* zinc blende aluminum phosphide: DFT-PBEsol (remark: without LO-TO splitting) top zone-centre optical mode 436 cm⁻¹ [measured: zone-centre TO phonon 439.4 cm⁻¹ (zincblende, single crystal)]